Formula, Space group, Case, Method, Remark, Result
Al2Pt, "Fm-3m, #225", Ag on the Pt site, r²SCAN, -, partial charge on silver from Bader analysis -2.60 e; μ(Ag) 0 μ_B; relaxation volume 4.2 Å3; shortest Ag-Al interatomic distance 2.64 angstrom
NiSi, "Pnma, #62", "Nb on the Si site, rich limits set by the pure elements or spontaneous vacancies, ignoring other compounds", optB86b-vdW on r2SCAN geometries, not checked against measurements, "solution energy of Nb under Ni-rich conditions, relative to bulk Nb 0.84 eV; solution energy of Nb under Si-rich conditions, relative to bulk Nb 1.82 eV"
unpassivated 4H-SiC(11-20), -, "etch step SF6(g) → 4 F (each on 1 Si) + SF2 (on 1 C) (SF6 breaking its S-F bond), 1.07 nm² cell", r2SCAN+rVV10, -, ZPE correction to E_a (from the adsorbed state) -0.07 eV; ZPE(TS) − ZPE(separated reactants) -0.06 eV; zero-point vibrational energy correction to the adsorption energy before reaction 0.01 eV
bare iridium (111) substrate, -, "band of the skeletal bend at N bonded to two C and two Ir (mixed with the skeletal bend at Ir bonded to 9 Ir and N; the 3rd highest in wavenumber of 3 such; one mode per cell) at the reacting site before the step SiMe3* → SiMe2* + Me* (earlier: SiMe3(NMe2) dissociates at its bond to NMe2), 1.0 nm² cell", rev-vdW-DF2, such values missed their lab check in r2SCAN+rVV10, harmonic vibrational frequency 322 cm^-1
"TS3 (aq.) of Si-N hydrolysis in cluster SiF3-N(SiH3)2 modelling Si3N4 under acid, H3O⁺", -, "4 further explicit waters, etchant at 1 mol/L, associative path; at this point: Si-N breaks", B3LYP-D4/C-PCM, -, Si–N(leaving group) distance 2.596 angstrom; modulus of the imaginary frequency ω_i 97 cm^-1
a shorted capacitor of wurtzite Al0.67Sc0.33N (0001) between Ti-ended TiN(111) electrodes, -, "8 cation planes thick, ordered alloy with zigzag chains of the rarer cation, rock-salt TiN strained to fit the film, abrupt single-domain model, with Sc in place of all the outermost cations at its top interface, polarized toward the top interface", LDA on r2SCAN+rVV10 geometries, the same calculation in HSE06 missed its lab check; the electrode is strained by up to 5.6%, electron Schottky barrier height with polarization pointing away from the interface 0.38 eV; electron barrier height for polarization directed toward the interface 1.11 eV; hole barrier height for polarization directed away from the interface 2.39 eV; E_F − E_V at the interface that the polarisation points towards 1.66 eV
amorphous oxide of Ga and Zn in the atomic ratio 1:1, -, "Ga atom (bonded to 4 O; 3.45 Å from the defect) at an O vacancy (charge +2; the missing O was bonded to 1 Ga and 2 Zn; nearest metals Zn at 2.5 Å, Zn at 2.5 Å, Ga at 2.8 Å, Ga at 3.1 Å and Ga at 3.4 Å)", r²SCAN, "not checked against measurements; a learned potential made the glass; includes a lasting rearrangement of the glass; without the cell's charged background, about 0.2 eV higher per unit of positive charge; with the core hole its sign may differ", "Ga 1s binding energy shift in the initial-state approximation, relative to the Ga mean in the pristine film 0.14 eV; initial-state contribution to the Ga 1s binding energy shift, referenced to the same atom with no defect present 0.05 eV"
α-cristobalite SiO2(101) with 4.9 single silanols per nm², -, "band of the bend of OH bonded to Si (mixed with the motion of the slab's own bonds; one mode per cell) at the reacting site before the step O-HfCl3* + H2 → O-HfHCl2* + HCl (earlier: HfCl4 binds at O-H and loses Cl as HCl), 1.6 nm² cell", r2SCAN+rVV10, "not checked against measurements; less sure, as it couples to atoms that were held", per-cell infrared absorption intensity for light polarized normal to the surface 37 km/mol
reaction Rh(C2H4)2(Cp)* + O* → Rh(C2H4)2* + cyclo[CH(O)CHCHCHCH]* on Rh(111) precovered with 5.1 O per nm², -, 1.57 nm² cell, RPBE//rev-vdW-DF2, "only an estimate, as no saddle converged", activation energy E_a (reference: reactants adsorbed separately) 1.57 eV
atomic F on the Al-terminated θ-CuAl2(001) surface, -, "1.4 F atoms/nm², most stable site", rev-vdW-DF2, not fully relaxed, z(F) − z(top atoms of clean surface) 2.02 angstrom; distance between F and the closest Al atom 1.70 angstrom; net charge on fluorine (Bader partitioning) -0.88 e
Ti2CN, "I41/amd, #141", "Cl trapped at a vacancy of C, Cl next to 6 Ti and 5 N and 7 C, one N atom moved from its own site to a site of C, including the vacancy's formation, Cl taken from Cl2 gas, removed C referred to the pure element", r2SCAN+rVV10 on rescaled r2SCAN geometries, not checked against measurements, dissolution energy neglecting zero-point vibrations 1.63 eV; solution energy including r2SCAN zero-point energy 1.68 eV
bare Ta(110) slab, -, "Si atom (in H3NSi3; bonded to H and N, and to 2 Ta of the surface) of reacted trisilylamine (split into H3NSi3 (on Ta) and 6 × H (on Ta)), coverage 0.81 per nm²", RPBE ΔSCF on r2SCAN+rVV10 geometries, "its lab check passed, but had no case like this; other products may be lower", "binding energy of the Si 2p3/2 photoemission line (zero at the Fermi level, calibrated using one measured line) 99.50 eV"